PbFeGe3O7(OH)2·H2O [P21/m] | r2SCAN+U | rms atomic displacement of lead per Cartesian direction at 0 K 0.037 Å | rms atomic displacement of iron per Cartesian direction at 0 K 0.043 Å | rms atomic displacement of germanium per Cartesian direction at 0 K 0.035 Å | rms atomic displacement of oxygen per Cartesian direction at 0 K 0.060 Å | rms atomic displacement of hydrogen per Cartesian direction at 0 K 0.137 Å
orthorhombic Cu₂ZnSnTe₂Se₂ [Fmm2, orthorhombic], free carriers (electrons) | HSE06 + spin-orbit coupling | S (900 K, doping 1e+18 cm⁻³) -68 uV/K | S (900 K, doping 1e+19 cm⁻³) -157 uV/K | S (900 K, doping 1e+20 cm⁻³) -123 uV/K